crystal	space group	case	theory	ionization potential [eV]
TiV₂O₇	Pa3̄	(100) facet, terminated by O over V, from the bulk band edges	DFT-HSE06	9.80
CdZnTe2	Cm	(30-1) surface, ending in CdTe (out of CdZnTe2) over CdZnTe2, from the bulk band edges	DFT-HSE06	5.63
CuBSeS	Cc	(221) facet, terminated by Se over CuB₂SeS, from the bulk band edges	DFT-HSE06	5.68
In2SnTe	I-42d	(101) surface, ending in half a plane of In over Te, from the bulk band edges	r2SCAN+rVV10	4.82